DFT results

When MoO2F2 [P-3] is calculated with DFT (r2SCAN), the net magnetization is 0.00 μ_B/atom.
When cubic WSnO4 is calculated with r2SCAN+U, the net magnetization is 0.00 μ_B/atom.
We ran hybrid DFT (HSE06) on HfNb4O8 [P63/mmc] and found that its net magnetization is 0.00 μ_B/atom.
We ran hybrid DFT (HSE06) on Cd2OS [I-42d] and found that its net magnetization is 0.00 μ_B/atom.
We ran DFT (r2SCAN) on Nb5Si3 [I4/mcm] and found that its net magnetization is 0.00 μ_B/atom.
We ran DFT (r2SCAN) on Ac4AsS3 [R-3m] and found that its net magnetization is 0.00 μ_B/atom.
We ran DFT (r2SCAN) on Hf15MgLi4N20 [P4/m] and found that its net magnetization is 0.00 μ_B/atom.
When ZrDy14CaSe6S18 [C2] is calculated with DFT (r2SCAN) (remark: 4f moments left out), the net magnetization is 0.00 μ_B/atom.